Simulation summary

| compound | space group | system | functional | remark | result |
|---|---|---|---|---|---|
| CaLa12Ni6 | Im-3 | - | r²SCAN | the magnetic order is undecided | maximum on-site magnetic moment 0.18 Bohr magnetons; μ_0M_s 0.03 T; spin polarization ratio at the Fermi energy (absolute value) 4 % |
| delafossite CuAlO2 | R-3m | (01-12) surface | r²SCAN | - | ionization potential (IP) 4.76 eV |
| Mg2Al2S5 | P-3m1 | - | the RPA on the volume (on r²SCAN's orbitals) | - | V_RPA 20.03 Å³ per atom |
| Ti4N | Cmmm | (010) face | r²SCAN | - | vacuum work function 3.87 eV |